Calculated properties

Q: What does ωB97X-D3(BJ) give for gaseous Hf(NEtMe)3 (name: tris(ethylmethylamido)hafnium)?
A: The Hirshfeld atomic charge of Hf is 0.46 e, the least positive Hirshfeld charge on one ethylmethylamido ligand is -0.16 e, the most positive Hirshfeld charge on one ethylmethylamido ligand is -0.15 e, the Hirshfeld spin population on the Hf atom is 0.85, the lowest Hirshfeld spin population on one ethylmethylamido ligand is 0.04 and the highest Hirshfeld spin population on one ethylmethylamido ligand is 0.05.

Q: What does ωB97X-D3(BJ) give for gaseous HfF3Cl⁺ (doublet, cation of: chlorotrifluorohafnium)?
A: The Hirshfeld atomic charge of Hf is 1.19 e, the Hirshfeld (stockholder) charge of each F atom is -0.20 e, the Hirshfeld atomic charge of Cl is 0.42 e, the Hirshfeld spin population on the Hf atom is 0.03, the spin population (Hirshfeld) of each fluorine atom is 0.01 and the Hirshfeld spin population on the Cl atom is 0.96.

Task: estimate the ωB97X-D3(BJ) result for gaseous HfI4 (name: hafnium tetraiodide).
Answer: Hirshfeld atomic charge of Hf 0.39 e and Hirshfeld (stockholder) charge of each I atom -0.10 e

Q: What does ωB97X-D3(BJ) give for gaseous HfI2⁺ (doublet, cation of: hafnium diiodide)?
A: The Hirshfeld atomic charge of Hf is 0.81 e, the Hirshfeld (stockholder) charge of each I atom is 0.10 e, the Hirshfeld spin population on the Hf atom is 0.97 and the spin population (Hirshfeld) of each iodine atom is 0.01.

Task: estimate the ωB97X-D3(BJ) result for gaseous HfCl4(PH3)⁺ (doublet, cation of: tetrachloro(phosphine)hafnium).
Answer: Hirshfeld atomic charge of Hf 0.68 e, least positive Hirshfeld charge at a single Cl center -0.09 e, most positive Cl net atomic charge by Hirshfeld partitioning -0.07 e, Hirshfeld charge of the phosphine ligand 0.61 e, Hirshfeld spin population on the Hf atom 0.02 and min. Hirshfeld spin on one Cl atom 0.00

Task: estimate the ωB97X-D3(BJ) result for gaseous HfCp2H2⁻ (doublet, anion of: bis(cyclopentadienyl)dihydridohafnium).
Answer: Hirshfeld atomic charge of Hf 0.25 e, Hirshfeld charge per Cp ligand -0.40 e, Hirshfeld charge on each terminal H atom bonded to the central Hf -0.23 e, Hirshfeld spin population on the Hf atom 0.53, Hirshfeld spin population on each cyclopentadienyl ligand 0.21 and integrated spin density per monoatomic H ligand of the central Hf (Hirshfeld partitioning) 0.02

Q: What does ωB97X-D3(BJ) give for gaseous Hf(SH)⁺ (singlet, cation of: (sulfanyl)hafnium)?
A: The Hirshfeld atomic charge of Hf is 0.92 e and the net Hirshfeld charge on the hydrosulfide ligand is 0.08 e.

Task: estimate the ωB97X-D3(BJ) result for gaseous HfCp(OMe)3⁺ (doublet, cation of: (cyclopentadienyl)trimethoxohafnium).
Answer: Hirshfeld atomic charge of Hf 0.80 e, Cp ligand charge (Hirshfeld) 0.56 e, lowest Hirshfeld charge on a single methoxo ligand -0.14 e, maximum methoxo ligand charge (Hirshfeld) -0.10 e, Hirshfeld spin population on the Hf atom 0.03 and Cp spin population (Hirshfeld) 0.84

Task: estimate the ωB97X-D3(BJ) result for gaseous Hf(NMe2) (name: (dimethylamido)hafnium).
Answer: Hirshfeld atomic charge of Hf 0.15 e, net charge on the dimethylamino ligand from Hirshfeld population analysis -0.15 e, Hirshfeld spin population on the Hf atom 0.98 and NMe2 Hirshfeld spin population 0.02

Q: What does ωB97X-D3(BJ) give for gaseous HfCp2(OMe) (name: bis(cyclopentadienyl)(methoxo)hafnium)?
A: The Hirshfeld atomic charge of Hf is 0.43 e, the least positive Hirshfeld charge on one cyclopentadienyl ligand is -0.10 e, the most positive Hirshfeld charge on one cyclopentadienyl ligand is -0.09 e, the Hirshfeld partial charge on the methoxido ligand is -0.25 e, the Hirshfeld spin population on the Hf atom is 0.74 and the lowest Hirshfeld spin population on one cyclopentadienyl ligand is 0.12.

Q: What does ωB97X-D3(BJ) give for gaseous Hf(OtBu)4⁻ (doublet, anion of: tetrakis(tert-butoxo)hafnium) (remark: the ion is at best metastable)?
A: The Hirshfeld atomic charge of Hf is 0.56 e, the Hirshfeld charge on each tert-butoxo ligand is -0.39 e, the Hirshfeld spin population on the Hf atom is 0.84 and the Hirshfeld spin population on each tert-butoxo ligand is 0.04.

Task: estimate the ωB97X-D3(BJ) result for gaseous Hf(OtBu)2 (name: bis(tert-butoxo)hafnium).
Answer: Hirshfeld atomic charge of Hf 0.37 e and Hirshfeld charge on each tert-butoxo ligand -0.18 e

Q: What does ωB97X-D3(BJ) give for gaseous Hf(NMe2)(OEt) (name: (dimethylamido)(ethoxo)hafnium)?
A: The Hirshfeld atomic charge of Hf is 0.33 e, the net charge on the dimethylamino ligand from Hirshfeld population analysis is -0.15 e and the q_Hirshfeld(OEt) is -0.18 e.

Task: estimate the ωB97X-D3(BJ) result for gaseous HfCl3(O2CH)⁻ (doublet, anion of: trichloro(formato)hafnium).
Answer: Hirshfeld atomic charge of Hf 0.39 e, Hirshfeld (stockholder) charge of each Cl atom -0.34 e, Hirshfeld charge on the formato ligand -0.37 e, Hirshfeld spin population on the Hf atom 0.89, min. Hirshfeld spin on one Cl atom 0.01 and maximum Hirshfeld spin population on a single Cl atom 0.02

Q: What does ωB97X-D3(BJ) give for gaseous Hf(vinyl)4⁻ (doublet, anion of: tetravinylhafnium)?
A: The Hirshfeld atomic charge of Hf is 0.60 e, the Hirshfeld charge on each vinyl ligand is -0.40 e, the Hirshfeld spin population on the Hf atom is 0.49 and the Hirshfeld spin population on each vinyl ligand is 0.12.

Task: estimate the ωB97X-D3(BJ) result for gaseous HfH(iPr)3⁺ (doublet, rearranged, cation of: hydridotriisopropylhafnium).
Answer: Hirshfeld atomic charge of Hf 0.56 e and Hirshfeld spin population on the Hf atom 0.16

Task: estimate the ωB97X-D3(BJ) result for gaseous HfCl(NH2)2⁻ (singlet, anion of: diamidochlorohafnium).
Answer: Hirshfeld atomic charge of Hf 0.00 e, Hirshfeld atomic charge of Cl -0.38 e, least positive Hirshfeld partial charge on an amido (NH2) ligand -0.33 e and most positive Hirshfeld (stockholder) charge on any NH₂ ligand -0.30 e

Q: What does ωB97X-D3(BJ) give for gaseous HfH(vinyl)3 (name: hydridotrivinylhafnium)?
A: The Hirshfeld atomic charge of Hf is 0.58 e, the q_Hirshfeld(terminal H on central Hf) is -0.21 e and the Hirshfeld charge on each vinyl ligand is -0.13 e.

Task: estimate the ωB97X-D3(BJ) result for gaseous HfMe(NMe2)2 (name: bis(dimethylamido)(methyl)hafnium).
Answer: Hirshfeld atomic charge of Hf 0.55 e, Hirshfeld partial charge on the methyl (Me) ligand -0.24 e, Hirshfeld charge on each NMe2 ligand -0.15 e, Hirshfeld spin population on the Hf atom 0.92, methyl Hirshfeld spin population 0.03 and Hirshfeld spin population summed over the atoms of each NMe2 ligand 0.02

Task: estimate the ωB97X-D3(BJ) result for gaseous HfCl(NMe2)3⁺ (doublet, cation of: chlorotris(dimethylamido)hafnium).
Answer: Hirshfeld atomic charge of Hf 0.74 e, Hirshfeld atomic charge of Cl -0.18 e, least positive Hirshfeld partial charge on a dimethylamido (NMe2) ligand 0.00 e, highest charge on one dimethylamino ligand from Hirshfeld population analysis 0.41 e, Hirshfeld spin population on the Hf atom -0.01 and Hirshfeld spin population on the Cl atom 0.00

Q: What does ωB97X-D3(BJ) give for gaseous Hf(NHMe)4 (name: tetrakis(methylamido)hafnium)?
A: The Hirshfeld atomic charge of Hf is 0.73 e, the least positive Hirshfeld charge on one methylamido ligand is -0.19 e and the most positive Hirshfeld charge on one methylamido ligand is -0.16 e.

Q: What does ωB97X-D3(BJ) give for gaseous HfMeF2⁺ (singlet, cation of: difluoro(methyl)hafnium)?
A: The Hirshfeld atomic charge of Hf is 1.38 e, the Hirshfeld partial charge on the methyl (Me) ligand is 0.00 e and the Hirshfeld (stockholder) charge of each F atom is -0.19 e.

Q: What does ωB97X-D3(BJ) give for gaseous HfCl4(NCMe) (name: (acetonitrile)tetrachlorohafnium)?
A: The Hirshfeld atomic charge of Hf is 0.60 e, the Hirshfeld (stockholder) charge of each Cl atom is -0.21 e and the Hirshfeld charge on the acetonitrile ligand is 0.25 e.

Q: What does ωB97X-D3(BJ) give for gaseous Hf(MeCp)(NMe2)3 (name: tris(dimethylamido)(methylcyclopentadienyl)hafnium)?
A: The Hirshfeld atomic charge of Hf is 0.63 e, the Hirshfeld charge q(MeCp) is -0.05 e, the least positive Hirshfeld partial charge on a dimethylamido (NMe2) ligand is -0.21 e and the highest charge on one dimethylamino ligand from Hirshfeld population analysis is -0.19 e.

Q: What does ωB97X-D3(BJ) give for gaseous Hf(NH2)(NMe2) (name: amido(dimethylamido)hafnium)?
A: The Hirshfeld atomic charge of Hf is 0.33 e, the total Hirshfeld charge of the coordinated NH2 group is -0.19 e and the net charge on the dimethylamino ligand from Hirshfeld population analysis is -0.14 e.

Q: What does ωB97X-D3(BJ) give for gaseous HfCl4(thf)⁺ (doublet, cation of: tetrachloro(tetrahydrofuran)hafnium)?
A: The Hirshfeld atomic charge of Hf is 0.67 e, the least positive Hirshfeld charge at a single Cl center is -0.10 e, the most positive Cl net atomic charge by Hirshfeld partitioning is 0.07 e, the Hirshfeld charge on the tetrahydrofuran ligand is 0.46 e, the Hirshfeld spin population on the Hf atom is 0.01 and the min. Hirshfeld spin on one Cl atom is 0.00.

Q: What does ωB97X-D3(BJ) give for gaseous Hf(NEtMe)4⁻ (doublet, anion of: tetrakis(ethylmethylamido)hafnium (TEMAH)) (remark: more diffuse functions might bind the anion more; the ion is at best metastable)?
A: The Hirshfeld atomic charge of Hf is 0.54 e, the least positive Hirshfeld charge on one ethylmethylamido ligand is -0.40 e, the most positive Hirshfeld charge on one ethylmethylamido ligand is -0.37 e, the Hirshfeld spin population on the Hf atom is 0.69, the lowest Hirshfeld spin population on one ethylmethylamido ligand is 0.07 and the highest Hirshfeld spin population on one ethylmethylamido ligand is 0.09.

Task: estimate the ωB97X-D3(BJ) result for gaseous HfCpH2⁻ (singlet, anion of: (cyclopentadienyl)dihydridohafnium) (remark: a ground state's spin is unsure).
Answer: Hirshfeld atomic charge of Hf 0.08 e, Cp ligand charge (Hirshfeld) -0.57 e and Hirshfeld charge on each terminal H atom bonded to the central Hf -0.26 e

Q: What does ωB97X-D3(BJ) give for gaseous Hf(tBu)Cl3⁻ (doublet, anion of: (tert-butyl)trichlorohafnium)?
A: The Hirshfeld atomic charge of Hf is 0.39 e, the Hirshfeld charge of the tBu ligand is -0.41 e, the least positive Hirshfeld charge at a single Cl center is -0.35 e, the most positive Cl net atomic charge by Hirshfeld partitioning is -0.32 e, the Hirshfeld spin population on the Hf atom is 0.82 and the Hirshfeld spin population on the tert-butyl ligand is 0.06.

Task: estimate the ωB97X-D3(BJ) result for gaseous HfCp2Me2 (name: bis(cyclopentadienyl)dimethylhafnium).
Answer: Hirshfeld atomic charge of Hf 0.53 e, Hirshfeld charge per Cp ligand -0.03 e and Hirshfeld charge per methyl ligand -0.24 e

Q: What does ωB97X-D3(BJ) give for gaseous HfCl2I⁻ (singlet, anion of: dichloroiodohafnium)?
A: The Hirshfeld atomic charge of Hf is -0.04 e, the Hirshfeld (stockholder) charge of each Cl atom is -0.32 e and the Hirshfeld atomic charge of I is -0.33 e.

Task: estimate the ωB97X-D3(BJ) result for gaseous Hf(OiPr)2⁺ (doublet, cation of: diisopropoxohafnium).
Answer: Hirshfeld atomic charge of Hf 1.02 e, Hirshfeld charge on each isopropoxo ligand -0.01 e, Hirshfeld spin population on the Hf atom 0.97 and Hirshfeld spin population on each isopropoxo ligand 0.02